Simulation summary

formula & symmetry & method & remark & shortest I-Mo distance [Å] & shortest Mo-Mo distance [Å] \\
\hline
MoI3 & P63/mcm & rev-vdW-DF2 & has imaginary modes; open d shells are described poorly without a U & 2.788 & 3.237 \\